Calculations on Al1 O3 Sc1 in R-3, #148 with r2SCAN yield a ΔE(VB1–VB2) of 0.04 eV. With r2SCAN, we obtain for Ca3 O12 Pb1 Ti4 in Pm, #6 a ΔE(VB1–VB2) of 0.69 eV. Calculations on As1 Au1 O4 in I-4, #82 with r2SCAN yield a ΔE(VB1–VB2) of 0.08 eV. Calculations on Al4 Se7 Sn1 in Pc, #7 with r2SCAN+rVV10 yield a ΔE(VB1–VB2) of 0.00 eV. Calculations on Br5 Li1 Sn1 Tl2 in Cmc2_1, #36 with r2SCAN+rVV10 yield a ΔE(VB1–VB2) of 0.04 eV. Calculations on C9H11N3O3S2 in P-1, #2 with r2SCAN+rVV10 yield a ΔE(VB1–VB2) of 0.10 eV. Calculations on Cs3 Nb1 Po4 in I-43m, #217 with r2SCAN+rVV10 yield a ΔE(VB1–VB2) of 0.00 eV. Calculations on C34H26 in P-1, #2 with r2SCAN+rVV10 yield a ΔE(VB1–VB2) of 0.96 eV. With r2SCAN, we obtain for Cl4 F2 Ge1 K2 in C2/m, #12 a ΔE(VB1–VB2) of 0.52 eV. With r2SCAN+rVV10, we obtain for Ge1 Te2 in Fdd2, #43 a ΔE(VB1–VB2) of 0.00 eV. Calculations on Cs2AgSbI6 in Fm-3m with r2SCAN+rVV10 yield a ΔE(VB1–VB2) of 0.80 eV. With r2SCAN, we obtain for RaSi6N8 in Imm2 a ΔE(VB1–VB2) of 0.41 eV. Calculations on Ca1 O4 Sn1 Zn1 in Imma, #74 with r2SCAN yield a ΔE(VB1–VB2) of 0.20 eV. Calculations on As1 O3 Rb3 in P2_13, #198 with r2SCAN yield a ΔE(VB1–VB2) of 0.00 eV. Calculations on Cl3 Nd5 O10 Te2 in C2/m, #12 with r2SCAN yield a ΔE(VB1–VB2) of 0.00 eV. Calculations on Cd1 P4 in P2_1/c, #14 with r2SCAN yield a ΔE(VB1–VB2) of 0.54 eV.